[LAK with a full core hole on r2SCAN geometries] amorphous indium-gallium oxide (1:5 In:Ga), O atom (of a hydroxyl; neighbours Ga at 1.91 Å (which has 4 O), Ga at 1.97 Å (5 O); H at 0.999 Å; 1.0 Å from the defect) at interstitial H (charge +1; as a hydroxyl; nearest metals Ga at 2.3 Å, Ga at 2.4 Å, Ga at 2.5 Å, In at 3.1 Å and In at 3.2 Å), 1 eV broadening, energies calibrated against the measured ZnO peak (remark: not checked against measurements; a learned potential made the glass): absorption cross-section at the only O K-edge peak = 1.71 Mb
[r2SCAN with half a core hole] amorphous indium-zinc oxide (2:1 In:Zn), O atom (neighbours In at 2.04 Å (which has 4 O), In at 2.10 Å (5 O), In at 2.34 Å (5 O), In at 2.47 Å (6 O); 2.39 Å from the defect) at an O vacancy (charge +2; the missing O was bonded to 3 In and 1 Zn; nearest metals In at 2.3 Å, In at 2.3 Å, In at 2.6 Å, Zn at 2.7 Å and In at 3.3 Å), 1 eV broadening, energies calibrated against the measured ZnO peak (remark: not checked against measurements; a learned potential made the glass; includes a lasting rearrangement of the glass): O K-edge σ_abs at peak 1 of 2 = 1.38 Mb, peak absorption cross section at the oxygen K edge (2nd peak out of 2) = 0.83 Mb
[LAK with a full core hole on r2SCAN geometries] amorphous gallium-zinc oxide (1:5 Ga:Zn), O atom (neighbours Ga at 1.84 Å (which has 4 O), Zn at 1.87 Å (3 O), Zn at 1.94 Å (4 O); 2.41 Å from the defect) at an O vacancy (charge +2; the missing O was bonded to 1 Ga and 3 Zn; nearest metals Zn at 2.1 Å, Zn at 2.2 Å, Zn at 2.3 Å, Ga at 2.4 Å and Zn at 3.5 Å), 1 eV broadening, energies calibrated against the measured ZnO peak (remark: not checked against measurements; a learned potential made the glass; includes a lasting rearrangement of the glass): O K-edge σ_abs at peak 1 of 3 = 0.73 Mb, peak absorption cross section at the oxygen K edge (2nd peak out of 3) = 1.05 Mb, photoabsorption cross-section σ at the 3rd of 3 O K-edge peaks = 0.39 Mb
[r2SCAN with a full core hole] amorphous In-Ga oxide (In:Ga = 2:1), O atom (neighbours Ga at 1.92 Å (which has 5 O), In at 2.12 Å (6 O), In at 2.17 Å (5 O)), defect-free, quenched sample 7, 1 eV broadening, energy scale calibrated to ZnO's measured peak (remark: not checked against measurements; a learned potential made the glass): O K-edge σ_abs at peak 1 of 4 = 0.99 Mb, peak absorption cross section at the oxygen K edge (2nd peak out of 4) = 0.68 Mb, photoabsorption cross-section σ at the 3rd of 4 O K-edge peaks = 0.84 Mb, maximum cross-section of the 4th of 4 peaks in the O K-edge absorption spectrum = 0.40 Mb